Calculated properties

gaseous MnCp(CO)(SMe2) (name: carbonyl(cyclopentadienyl)(dimethyl sulfide)manganese) was studied in binary-encounter-Bethe (BEB) theory on Hartree-Fock orbitals with an ωB97M-V threshold (remark: not checked against measurements), where its total ionisation cross section σ_ion for 50 eV electrons equals 23.3 Å², its total ionisation cross section σ_ion for 70 eV electrons equals 25.1 Å², its total ionisation cross section σ_ion for 100 eV electrons equals 24.8 Å², its total ionisation cross section σ_ion for 200 eV electrons equals 20.3 Å², its total ionisation cross section σ_ion for 500 eV electrons equals 12.2 Å² and its total ionisation cross section σ_ion for 1000 eV electrons equals 7.48 Å².
gaseous ZrEtCl2 (name: dichloro(ethyl)zirconium) was studied in binary-encounter-Bethe (BEB) theory on G0W0 levels//ωB97X-D3(BJ) (remark: not checked against measurements), where its total ionisation cross section σ_ion for 50 eV electrons equals 17.6 Å², its total ionisation cross section σ_ion for 70 eV electrons equals 18.2 Å², its total ionisation cross section σ_ion for 100 eV electrons equals 17.4 Å², its total ionisation cross section σ_ion for 200 eV electrons equals 13.4 Å², its total ionisation cross section σ_ion for 500 eV electrons equals 7.68 Å² and its total ionisation cross section σ_ion for 1000 eV electrons equals 4.61 Å².
Within binary-encounter-Bethe (BEB) theory on G0W0 levels//ωB97X-D3(BJ), gaseous YF2 (name: yttrium difluoride) (remark: not checked against measurements) is found to have a total ionisation cross section σ_ion for 50 eV electrons of 6.56 Å², a total ionisation cross section σ_ion for 70 eV electrons of 7.06 Å², a total ionisation cross section σ_ion for 100 eV electrons of 7.09 Å², a total ionisation cross section σ_ion for 200 eV electrons of 6.02 Å², a total ionisation cross section σ_ion for 500 eV electrons of 3.78 Å² and a total ionisation cross section σ_ion for 1000 eV electrons of 2.36 Å².
Within binary-encounter-Bethe (BEB) theory on G0W0 levels//ωB97X-D3(BJ), gaseous Si(OH)(OtBu)2 (name: bis(tert-butoxo)(hydroxo)silicon) (remark: not checked against measurements) is found to have a total ionisation cross section σ_ion for 50 eV electrons of 29.5 Å², a total ionisation cross section σ_ion for 70 eV electrons of 31.6 Å², a total ionisation cross section σ_ion for 100 eV electrons of 31.0 Å², a total ionisation cross section σ_ion for 200 eV electrons of 24.9 Å², a total ionisation cross section σ_ion for 500 eV electrons of 14.7 Å² and a total ionisation cross section σ_ion for 1000 eV electrons of 8.94 Å².
Within binary-encounter-Bethe (BEB) theory on G0W0 levels//ωB97X-D3(BJ), gaseous ScCp (name: (cyclopentadienyl)scandium) (remark: not checked against measurements) is found to have a total ionisation cross section σ_ion for 50 eV electrons of 17.0 Å², a total ionisation cross section σ_ion for 70 eV electrons of 17.3 Å², a total ionisation cross section σ_ion for 100 eV electrons of 16.4 Å², a total ionisation cross section σ_ion for 200 eV electrons of 12.7 Å², a total ionisation cross section σ_ion for 500 eV electrons of 7.36 Å² and a total ionisation cross section σ_ion for 1000 eV electrons of 4.44 Å².
gaseous SiH2(PMe3) (name: dihydrido(trimethylphosphine)silicon) was studied in binary-encounter-Bethe (BEB) theory on G0W0 levels//ωB97X-D3(BJ) (remark: not checked against measurements), where its total ionisation cross section σ_ion for 50 eV electrons equals 18.3 Å², its total ionisation cross section σ_ion for 70 eV electrons equals 18.5 Å², its total ionisation cross section σ_ion for 100 eV electrons equals 17.3 Å², its total ionisation cross section σ_ion for 200 eV electrons equals 13.0 Å², its total ionisation cross section σ_ion for 500 eV electrons equals 7.30 Å² and its total ionisation cross section σ_ion for 1000 eV electrons equals 4.35 Å².
Within binary-encounter-Bethe (BEB) theory on G0W0 levels//ωB97X-D3(BJ), gaseous MoCp2H (name: bis(cyclopentadienyl)hydridomolybdenum) (remark: not checked against measurements) is found to have a total ionisation cross section σ_ion for 50 eV electrons of 31.3 Å², a total ionisation cross section σ_ion for 70 eV electrons of 32.4 Å², a total ionisation cross section σ_ion for 100 eV electrons of 31.0 Å², a total ionisation cross section σ_ion for 200 eV electrons of 24.1 Å², a total ionisation cross section σ_ion for 500 eV electrons of 14.0 Å² and a total ionisation cross section σ_ion for 1000 eV electrons of 8.43 Å².
Within binary-encounter-Bethe (BEB) theory on G0W0 levels//ωB97X-D3(BJ), gaseous GaMe(OEt) (name: ethoxo(methyl)gallium) (remark: not checked against measurements) is found to have a total ionisation cross section σ_ion for 50 eV electrons of 13.5 Å², a total ionisation cross section σ_ion for 70 eV electrons of 14.4 Å², a total ionisation cross section σ_ion for 100 eV electrons of 14.1 Å², a total ionisation cross section σ_ion for 200 eV electrons of 11.5 Å², a total ionisation cross section σ_ion for 500 eV electrons of 7.02 Å² and a total ionisation cross section σ_ion for 1000 eV electrons of 4.37 Å².
Within binary-encounter-Bethe (BEB) theory on G0W0 levels//ωB97X-D3(BJ), gaseous Co(tmeda) (name: (tetramethylethylenediamine)cobalt) (remark: not checked against measurements; a ground state's spin is unsure) is found to have a total ionisation cross section σ_ion for 50 eV electrons of 28.5 Å², a total ionisation cross section σ_ion for 70 eV electrons of 29.8 Å², a total ionisation cross section σ_ion for 100 eV electrons of 29.1 Å², a total ionisation cross section σ_ion for 200 eV electrons of 23.6 Å², a total ionisation cross section σ_ion for 500 eV electrons of 14.4 Å² and a total ionisation cross section σ_ion for 1000 eV electrons of 8.91 Å².
gaseous Cr(CO)4(OH2) (name: aquatetracarbonylchromium) was studied in binary-encounter-Bethe (BEB) theory on G0W0 levels//ωB97X-D3(BJ) (remark: not checked against measurements), where its total ionisation cross section σ_ion for 50 eV electrons equals 17.6 Å², its total ionisation cross section σ_ion for 70 eV electrons equals 19.5 Å², its total ionisation cross section σ_ion for 100 eV electrons equals 19.8 Å², its total ionisation cross section σ_ion for 200 eV electrons equals 17.0 Å², its total ionisation cross section σ_ion for 500 eV electrons equals 10.7 Å² and its total ionisation cross section σ_ion for 1000 eV electrons equals 6.66 Å².
gaseous TiF(NMe2) (name: (dimethylamido)fluorotitanium) was studied in binary-encounter-Bethe (BEB) theory on G0W0 levels//ωB97X-D3(BJ) (remark: not checked against measurements), where its total ionisation cross section σ_ion for 50 eV electrons equals 13.0 Å², its total ionisation cross section σ_ion for 70 eV electrons equals 13.9 Å², its total ionisation cross section σ_ion for 100 eV electrons equals 13.8 Å², its total ionisation cross section σ_ion for 200 eV electrons equals 11.3 Å², its total ionisation cross section σ_ion for 500 eV electrons equals 6.86 Å² and its total ionisation cross section σ_ion for 1000 eV electrons equals 4.21 Å².
Within binary-encounter-Bethe (BEB) theory on G0W0 levels//ωB97X-D3(BJ), gaseous Fe(CO)3(N2) (name: tricarbonyl(dinitrogen)iron) (remark: not checked against measurements) is found to have a total ionisation cross section σ_ion for 50 eV electrons of 14.1 Å², a total ionisation cross section σ_ion for 70 eV electrons of 15.8 Å², a total ionisation cross section σ_ion for 100 eV electrons of 16.4 Å², a total ionisation cross section σ_ion for 200 eV electrons of 14.4 Å², a total ionisation cross section σ_ion for 500 eV electrons of 9.28 Å² and a total ionisation cross section σ_ion for 1000 eV electrons of 5.85 Å².